{"compound": "ZnMo2O4", "space_group": "Fd-3m, no. 227", "system": "start: r²SCAN", "method": "spin-polarised G₀W₀@r²SCAN", "G0W0 quasiparticle energy of the lowest unoccupied d level measured from E_C (r2SCAN start) [eV]": 0.00}